Simulation summary

A free-standing wire, 1.29 nm across and running along [100], of cubic nickel monoaluminide (space group Pm-3m) (32-atom Al16Ni16 repeat unit, axial transport at 300 K) was studied in PBEsol on rescaled r2SCAN geometries (remark: not checked against measurements), where its ballistic conductance Gb equals 15.3 G₀, its area-normalized ballistic conductance equals 0.905 ×10¹⁵ S/m², its bulk-normalized ballistic conductance per area equals 0.909 and its σ/σ_bulk in the constant relaxation time approximation with τ = τ_bulk equals 0.590. A free-standing 0.45 nm diameter [010] nanowire of TiSi (space group Pnma) (4 atoms per repeat, as Ti2Si2, 300 K, current along the wire) was studied in r2SCAN (remark: not checked against measurements; a lower magnetic state may have been missed; magnetic here, unlike the bulk, perhaps spuriously), where its ballistic conductance Gb equals 1.96 G₀, its area-normalized ballistic conductance equals 0.935 ×10¹⁵ S/m², its bulk-normalized ballistic conductance per area equals 3.72, its σ/σ_bulk in the constant relaxation time approximation with τ = τ_bulk equals 4.86 and its ratio of majority-spin to total ballistic conductance equals 49 %. A free-standing wire, 1.04 nm across and running along [111], of cubic rhodium silicide (space group P213) (54-atom Rh27Si27 repeat unit, axial transport at 300 K) was studied in RPBE on rescaled r2SCAN geometries (remark: not checked against measurements; partly reconstructed from the ideal cut), where its ballistic conductance Gb equals 0.987 G₀, its area-normalized ballistic conductance equals 0.0874 ×10¹⁵ S/m², its bulk-normalized ballistic conductance per area equals 0.832 and its σ/σ_bulk in the constant relaxation time approximation with τ = τ_bulk equals 0.166. A free-standing 0.8 nm diameter [110] nanowire of RhAl (space group Pm-3m) (16 atoms per repeat, as Al8Rh8, 300 K, current along the wire) was studied in PBEsol + non-self-consistent spin-orbit coupling on rescaled r2SCAN geometries (remark: not checked against measurements), where its Sharvin conductance at a Fermi-level offset of -0.2 eV equals 4.22 G₀, its Sharvin conductance at a Fermi-level offset of -0.1 eV equals 3.76 G₀, its Sharvin conductance at a Fermi-level offset of +0.1 eV equals 4.96 G₀ and its Sharvin conductance at a Fermi-level offset of +0.2 eV equals 6.39 G₀. A free-standing wire, 0.45 nm across and running along [100], of cubic aluminum (space group Fm-3m) (4 atoms per unit cell, T = 300 K, transport along the wire axis) was studied in r2SCAN (remark: not checked against measurements; magnetic here, unlike the bulk, perhaps spuriously; another spin state competes; gapped, so only thermal carriers conduct and the value is very unsure), where its ballistic conductance Gb equals 0.137 G₀, its area-normalized ballistic conductance equals 0.0665 ×10¹⁵ S/m², its bulk-normalized ballistic conductance per area equals 0.0451 and its σ/σ_bulk in the constant relaxation time approximation with τ = τ_bulk equals 0.0145. A free-standing wire, 1.99 nm across and running along [110], of cubic copper (space group Fm-3m) (69 atoms per unit cell, T = 300 K, transport along the wire axis) was studied in RPBE on rescaled r2SCAN geometries (remark: not checked against measurements; the k-mesh may miscount a channel), where its Sharvin conductance at a Fermi-level offset of -0.2 eV equals 44.4 G₀, its Sharvin conductance at a Fermi-level offset of -0.1 eV equals 43.9 G₀, its Sharvin conductance at a Fermi-level offset of +0.1 eV equals 47.2 G₀ and its Sharvin conductance at a Fermi-level offset of +0.2 eV equals 47.0 G₀. Within PBEsol on rescaled r2SCAN geometries, a free-standing wire, 0.43 nm across and running along [010], of orthorhombic nickel monosilicide (space group Pnma) (4-atom Ni2Si2 repeat unit, axial transport at 300 K) (remark: not checked against measurements; gapped, so only thermal carriers conduct and the value is very unsure) is found to have a ballistic conductance Gb of 0.0165 G₀, an area-normalized ballistic conductance of 0.0090 ×10¹⁵ S/m², a bulk-normalized ballistic conductance per area of 0.0156 and a σ/σ_bulk in the constant relaxation time approximation with τ = τ_bulk of 0.0074. A free-standing wire, 0.77 nm across and running along [111], of cubic silver (space group Fm-3m) (19 atoms per unit cell, T = 300 K, transport along the wire axis) was studied in r2SCAN (remark: not checked against measurements), where its ballistic conductance Gb equals 5.83 G₀, its area-normalized ballistic conductance equals 0.977 ×10¹⁵ S/m², its bulk-normalized ballistic conductance per area equals 1.13 and its σ/σ_bulk in the constant relaxation time approximation with τ = τ_bulk equals 0.800. A free-standing wire, 1.16 nm across and running along [10-10], of hexagonal osmium (space group P63/mmc) (36 atoms per unit cell, T = 300 K, transport along the wire axis) was studied in PBEsol + non-self-consistent spin-orbit coupling on rescaled r2SCAN geometries (remark: not checked against measurements; functionals differ widely on its moments), where its ballistic conductance Gb equals 5.51 G₀, its area-normalized ballistic conductance equals 0.403 ×10¹⁵ S/m², its bulk-normalized ballistic conductance per area equals 0.369 and its σ/σ_bulk in the constant relaxation time approximation with τ = τ_bulk equals 0.0643. A free-standing wire, 0.47 nm across and running along [111], of cubic tungsten (space group Im-3m) (3 atoms per unit cell, T = 300 K, transport along the wire axis) was studied in RPBE on rescaled r2SCAN geometries (remark: not checked against measurements; functionals differ widely on its moments; a lower magnetic state may have been missed), where its Sharvin conductance at a Fermi-level offset of -0.2 eV equals 4.16 G₀, its Sharvin conductance at a Fermi-level offset of -0.1 eV equals 6.06 G₀, its Sharvin conductance at a Fermi-level offset of +0.1 eV equals 6.99 G₀ and its Sharvin conductance at a Fermi-level offset of +0.2 eV equals 6.86 G₀. Within PBEsol on rescaled r2SCAN geometries, a free-standing wire, 1.23 nm across and running along [10-10], of hexagonal tantalum nitride (space group P-6m2) (56-atom Ta28N28 repeat unit, axial transport at 300 K) (remark: not checked against measurements; the k-mesh may miscount a channel) is found to have a ballistic conductance Gb of 2.78 G₀, an area-normalized ballistic conductance of 0.183 ×10¹⁵ S/m², a bulk-normalized ballistic conductance per area of 3.96, a σ/σ_bulk in the constant relaxation time approximation with τ = τ_bulk of 1.14 and a ratio of majority-spin to total ballistic conductance of 60 %. Within r2SCAN, a free-standing wire, 1.26 nm across and running along [110], of tetragonal tungsten disilicide (space group I4/mmm) (42-atom W14Si28 repeat unit, axial transport at 300 K) (remark: not checked against measurements; magnetic here, unlike the bulk, perhaps spuriously; functionals differ widely on its moments; its moments gain little, and may vanish with more k-points; the k-mesh may miscount a channel) is found to have a ballistic conductance Gb of 2.59 G₀, an area-normalized ballistic conductance of 0.162 ×10¹⁵ S/m², a bulk-normalized ballistic conductance per area of 1.23, a σ/σ_bulk in the constant relaxation time approximation with τ = τ_bulk of 0.271 and a ratio of majority-spin to total ballistic conductance of 64 %. A free-standing wire, 0.45 nm across and running along [100], of orthorhombic platinum silicide (space group Pnma) (6-atom Pt3Si3 repeat unit, axial transport at 300 K) was studied in PBEsol + non-self-consistent spin-orbit coupling on rescaled r2SCAN geometries (remark: not checked against measurements; partly reconstructed from the ideal cut), where its Sharvin conductance at a Fermi-level offset of -0.2 eV equals 0.515 G₀, its Sharvin conductance at a Fermi-level offset of -0.1 eV equals 0.0217 G₀, its Sharvin conductance at a Fermi-level offset of +0.1 eV equals 0.0159 G₀ and its Sharvin conductance at a Fermi-level offset of +0.2 eV equals 0.502 G₀. Within r2SCAN, a free-standing wire, 1.01 nm across and running along [110], of cubic cobalt disilicide (space group Fm-3m) (24-atom Co8Si16 repeat unit, axial transport at 300 K) (remark: not checked against measurements; magnetic here, unlike the bulk, perhaps spuriously; another spin state competes; the k-mesh may miscount a channel) is found to have a ballistic conductance Gb of 4.81 G₀, an area-normalized ballistic conductance of 0.467 ×10¹⁵ S/m², a bulk-normalized ballistic conductance per area of 0.585, a σ/σ_bulk in the constant relaxation time approximation with τ = τ_bulk of 0.292 and a ratio of majority-spin to total ballistic conductance of 54 %. A free-standing wire, 1.58 nm across and running along [2-1-10], of hexagonal molybdenum phosphide (space group P-6m2) (44-atom Mo22P22 repeat unit, axial transport at 300 K) was studied in RPBE on rescaled r2SCAN geometries (remark: not checked against measurements; functionals differ widely on its moments; the k-mesh may miscount a channel), where its Sharvin conductance at a Fermi-level offset of -0.2 eV equals 9.73 G₀, its Sharvin conductance at a Fermi-level offset of -0.1 eV equals 10.1 G₀, its Sharvin conductance at a Fermi-level offset of +0.1 eV equals 11.5 G₀ and its Sharvin conductance at a Fermi-level offset of +0.2 eV equals 10.2 G₀. Within RPBE on rescaled PBEsol geometries, a free-standing wire, 0.73 nm across and running along [100], of cubic cobalt (space group Fm-3m) (14 atoms per unit cell, T = 300 K, transport along the wire axis) (remark: not checked against measurements) is found to have a Sharvin conductance at a Fermi-level offset of -0.2 eV of 8.07 G₀, a Sharvin conductance at a Fermi-level offset of -0.1 eV of 6.47 G₀, a Sharvin conductance at a Fermi-level offset of +0.1 eV of 5.26 G₀ and a Sharvin conductance at a Fermi-level offset of +0.2 eV of 6.84 G₀. Within r2SCAN, a free-standing 0.87 nm diameter [0001] nanowire of WC (space group P-6m2) (16 atoms per repeat, as W8C8, 300 K, current along the wire) (remark: not checked against measurements; magnetic here, unlike the bulk, perhaps spuriously) is found to have a ballistic conductance Gb of 6.38 G₀, an area-normalized ballistic conductance of 0.840 ×10¹⁵ S/m², a bulk-normalized ballistic conductance per area of 3.79, a σ/σ_bulk in the constant relaxation time approximation with τ = τ_bulk of 2.98 and a ratio of majority-spin to total ballistic conductance of 55 %. Within r2SCAN, a free-standing wire, 1.35 nm across and running along [100], of tetragonal copper dialuminide (space group I4/mcm) (60-atom Al40Cu20 repeat unit, axial transport at 300 K) (remark: not checked against measurements; partly reconstructed from the ideal cut; the k-mesh may miscount a channel) is found to have a Sharvin conductance at a Fermi-level offset of -0.2 eV of 8.03 G₀, a Sharvin conductance at a Fermi-level offset of -0.1 eV of 7.54 G₀, a Sharvin conductance at a Fermi-level offset of +0.1 eV of 8.97 G₀ and a Sharvin conductance at a Fermi-level offset of +0.2 eV of 7.26 G₀. A free-standing wire, 0.6 nm across and running along [111], of cubic Mo3Al (space group Pm-3n) (16-atom Al4Mo12 repeat unit, axial transport at 300 K) was studied in r2SCAN (remark: not checked against measurements; magnetic here, unlike the bulk, perhaps spuriously; functionals differ widely on its moments; its moments gain little, and may vanish with more k-points), where its ballistic conductance Gb equals 0.953 G₀, its area-normalized ballistic conductance equals 0.261 ×10¹⁵ S/m², its bulk-normalized ballistic conductance per area equals 0.509, its σ/σ_bulk in the constant relaxation time approximation with τ = τ_bulk equals 0.228 and its ratio of majority-spin to total ballistic conductance equals 51 %. A free-standing wire, 0.94 nm across and running along [2-1-10], of hexagonal ruthenium (space group P63/mmc) (14 atoms per unit cell, T = 300 K, transport along the wire axis) was studied in PBEsol on rescaled r2SCAN geometries (remark: not checked against measurements; functionals differ widely on its moments; its moments gain little, and may vanish with more k-points), where its ballistic conductance Gb equals 16.2 G₀, its area-normalized ballistic conductance equals 1.81 ×10¹⁵ S/m², its bulk-normalized ballistic conductance per area equals 1.23 and its σ/σ_bulk in the constant relaxation time approximation with τ = τ_bulk equals 0.712. Within PBEsol + non-self-consistent spin-orbit coupling on rescaled r2SCAN geometries, a free-standing 0.96 nm diameter [110] nanowire of NbAs (space group I41md) (20 atoms per repeat, as Nb10As10, 300 K, current along the wire) (remark: not checked against measurements; partly reconstructed from the ideal cut) is found to have a Sharvin conductance at a Fermi-level offset of -0.2 eV of 3.36 G₀, a Sharvin conductance at a Fermi-level offset of -0.1 eV of 3.22 G₀, a Sharvin conductance at a Fermi-level offset of +0.1 eV of 3.57 G₀ and a Sharvin conductance at a Fermi-level offset of +0.2 eV of 3.59 G₀. A free-standing 1.18 nm diameter [111] nanowire of Mo (space group Im-3m) (19 atoms per repeat, 300 K, current along the wire) was studied in RPBE on rescaled r2SCAN geometries (remark: not checked against measurements), where its Sharvin conductance at a Fermi-level offset of -0.2 eV equals 16.4 G₀, its Sharvin conductance at a Fermi-level offset of -0.1 eV equals 17.0 G₀, its Sharvin conductance at a Fermi-level offset of +0.1 eV equals 20.1 G₀ and its Sharvin conductance at a Fermi-level offset of +0.2 eV equals 24.0 G₀. A free-standing wire, 0.46 nm across and running along [110], of cubic PtAl (space group P213) (8-atom Al4Pt4 repeat unit, axial transport at 300 K) was studied in RPBE on rescaled r2SCAN geometries (remark: not checked against measurements; partly reconstructed from the ideal cut), where its Sharvin conductance at a Fermi-level offset of -0.2 eV equals 2.52 G₀, its Sharvin conductance at a Fermi-level offset of -0.1 eV equals 0.331 G₀, its Sharvin conductance at a Fermi-level offset of +0.1 eV equals 0.378 G₀ and its Sharvin conductance at a Fermi-level offset of +0.2 eV equals 1.82 G₀. A free-standing wire, 1.52 nm across and running along [100], of cubic tantalum (space group Im-3m) (33 atoms per unit cell, T = 300 K, transport along the wire axis) was studied in PBEsol + non-self-consistent spin-orbit coupling on rescaled r2SCAN geometries (remark: not checked against measurements; a slightly lower magnetic state may exist), where its Sharvin conductance at a Fermi-level offset of -0.2 eV equals 26.4 G₀, its Sharvin conductance at a Fermi-level offset of -0.1 eV equals 24.3 G₀, its Sharvin conductance at a Fermi-level offset of +0.1 eV equals 25.3 G₀ and its Sharvin conductance at a Fermi-level offset of +0.2 eV equals 23.4 G₀. Within PBEsol on rescaled r2SCAN geometries, a free-standing wire, 0.81 nm across and running along [110], of cubic zirconium nitride (space group Fm-3m) (14-atom Zr7N7 repeat unit, axial transport at 300 K) (remark: not checked against measurements; another spin state competes) is found to have a Sharvin conductance at a Fermi-level offset of -0.2 eV of 3.25 G₀, a Sharvin conductance at a Fermi-level offset of -0.1 eV of 3.14 G₀, a Sharvin conductance at a Fermi-level offset of +0.1 eV of 2.70 G₀ and a Sharvin conductance at a Fermi-level offset of +0.2 eV of 3.06 G₀. A free-standing wire, 0.96 nm across and running along [111], of cubic IrAl (space group Pm-3m) (28-atom Al14Ir14 repeat unit, axial transport at 300 K) was studied in PBEsol + non-self-consistent spin-orbit coupling on rescaled r2SCAN geometries (remark: not checked against measurements; functionals differ widely on its moments; the k-mesh may miscount a channel), where its ballistic conductance Gb equals 2.85 G₀, its area-normalized ballistic conductance equals 0.305 ×10¹⁵ S/m², its bulk-normalized ballistic conductance per area equals 0.983 and its σ/σ_bulk in the constant relaxation time approximation with τ = τ_bulk equals 0.322. Within RPBE on rescaled r2SCAN geometries, a free-standing wire, 1.97 nm across and running along [110], of cubic nickel disilicide (space group Fm-3m) (89-atom Ni30Si59 repeat unit, axial transport at 300 K) (remark: not checked against measurements; the k-mesh may miscount a channel) is found to have a ballistic conductance Gb of 18.4 G₀, an area-normalized ballistic conductance of 0.454 ×10¹⁵ S/m², a bulk-normalized ballistic conductance per area of 0.762 and a σ/σ_bulk in the constant relaxation time approximation with τ = τ_bulk of 0.533. A free-standing 0.55 nm diameter [100] nanowire of Mo3Si (space group Pm-3n) (8 atoms per repeat, as Mo6Si2, 300 K, current along the wire) was studied in RPBE on rescaled r2SCAN geometries (remark: not checked against measurements), where its Sharvin conductance at a Fermi-level offset of -0.2 eV equals 3.73 G₀, its Sharvin conductance at a Fermi-level offset of -0.1 eV equals 2.53 G₀, its Sharvin conductance at a Fermi-level offset of +0.1 eV equals 2.27 G₀ and its Sharvin conductance at a Fermi-level offset of +0.2 eV equals 2.82 G₀. A free-standing wire, 0.83 nm across and running along [110], of cubic niobium (space group Im-3m) (14 atoms per unit cell, T = 300 K, transport along the wire axis) was studied in RPBE on rescaled r2SCAN geometries (remark: not checked against measurements; functionals differ widely on its moments), where its ballistic conductance Gb equals 6.15 G₀, its area-normalized ballistic conductance equals 0.862 ×10¹⁵ S/m², its bulk-normalized ballistic conductance per area equals 0.470, its σ/σ_bulk in the constant relaxation time approximation with τ = τ_bulk equals 0.302 and its ratio of majority-spin to total ballistic conductance equals 47 %. A free-standing wire, 0.77 nm across and running along [110], of tetragonal tantalum phosphide (space group I41md) (14-atom Ta7P7 repeat unit, axial transport at 300 K) was studied in RPBE on rescaled r2SCAN geometries (remark: not checked against measurements; partly reconstructed from the ideal cut), where its ballistic conductance Gb equals 2.45 G₀, its area-normalized ballistic conductance equals 0.399 ×10¹⁵ S/m², its bulk-normalized ballistic conductance per area equals 7.48 and its σ/σ_bulk in the constant relaxation time approximation with τ = τ_bulk equals 4.57. A free-standing wire, 1.48 nm across and running along [100], of cubic platinum (space group Fm-3m) (45 atoms per unit cell, T = 300 K, transport along the wire axis) was studied in RPBE on rescaled PBEsol geometries (remark: not checked against measurements; the k-mesh may miscount a channel), where its Sharvin conductance at a Fermi-level offset of -0.2 eV equals 22.0 G₀, its Sharvin conductance at a Fermi-level offset of -0.1 eV equals 22.0 G₀, its Sharvin conductance at a Fermi-level offset of +0.1 eV equals 21.1 G₀ and its Sharvin conductance at a Fermi-level offset of +0.2 eV equals 21.1 G₀. A free-standing 0.63 nm diameter [001] nanowire of MoSi2 (space group I4/mmm) (18 atoms per repeat, as Mo6Si12, 300 K, current along the wire) was studied in RPBE on rescaled r2SCAN geometries (remark: not checked against measurements), where its Sharvin conductance at a Fermi-level offset of -0.2 eV equals 3.26 G₀, its Sharvin conductance at a Fermi-level offset of -0.1 eV equals 4.35 G₀, its Sharvin conductance at a Fermi-level offset of +0.1 eV equals 2.81 G₀ and its Sharvin conductance at a Fermi-level offset of +0.2 eV equals 2.75 G₀.